{"compound": "BaAl2I8", "space_group": "P-4n2", "method": "DFT (r2SCAN)", "magnetization M [μ_B/atom]": 0.00}